[AMSET without the carriers' screening of phonons (r²SCAN's bands fitted to HSE06's, with spin-orbit coupling)] Hg₂CdZnS₄ in I4̄2m, tetragonal: POP share of the total electron scattering rate at 600 K (pure crystal) = 96 %, n-type power factor anisotropy at 600 K (AMSET, best-axis peak over worst-axis value at the same doping) = 1.1, AMSET power factor at 600 K and optimal electron doping along the most favourable axis = 2.9 μW/(cm K²), electrical conductivity at an electron concentration of 10¹⁹ cm⁻³ and 600 K (AMSET) = 118 S/cm, electron mobility at n = 10¹⁹ cm⁻³ and 600 K (AMSET) = 74 cm² V⁻¹ s⁻¹
[vdW-DF-cx] 3R-TaS₂: formation enthalpy = -1.13 eV atom⁻¹ [experiment: TaS2 (hexagonal): formation enthalpy = -354 kJ/mol (298 K)]